Simulation summary

crystal & space group & case & functional & calculated band gap [eV] \\
\hline
CaMnBrCl5 & P1 & - & rVV10 & 1.07 \\
RbSrCaO6I & R3 & 10 GPa & PBEsol0 & 6.22 \\